Sr2CaIn2As4 in C2/m by DFT-PBEsol → formation energy -0.81 eV per atom
Pt3Al in I4/mcm by HSE12s → density of states within about 0.4 eV of the Fermi level 0.392 states/eV per atom
NbWIr2 in Pmmm, Ir_W⁰ defect, 32-site supercell by DFT-r2SCAN → density of states within about 0.4 eV of the Fermi level 0.637 states/eV per atom
SnSi6CGe6 in P1, V_Si⁰ defect (site 3 of 6), 28-atom simulation cell, with respect to the elemental phases by AM05 (remark: doubtful: it includes the strain energy of another functional's geometry) → formation energy 1.44 eV